compound, case, functional, remark, core-level Ru 3d5/2 binding-energy shift (relative to the substrate's own line) [eV]
bare RuAl(110), "surface Ru atom (bonded to 6 Al and 4 Ru, and to Cl of the adsorbate; level with the adsorbate-free surface's top heavy atom; one of 3 alike) beside reacted SiCl4 (split into Cl2Si (on Ru) and 2 × Cl (on Al and Ru)), coverage 1.00 per nm²", RPBE ΔSCF on r2SCAN+rVV10 geometries, "its lab check passed, but had no case like this; other products may be lower", -0.03